Simulation summary

| crystal | method | result |
|---|---|---|
| the insertion of BF into H3Si-Cl | CCSD(T) at the basis limit | insertion TS energy relative to isolated reactants 59.07 kJ/mol; reaction energy ΔE -172.53 kJ/mol |
| B migration along the Si⁰-Ge-O path with Ge replacing Si²⁺ at the Si(001)/SiO2 interface under -5.0% strain (model A, entry 32, Si-Si bond length 2.36 Å, Si-O-Si bond angle 142°) | r²SCAN (VASP, relaxed, force limit: 0.08, spin orbit: False) | site energy difference (final site minus initial site) -1.70 eV |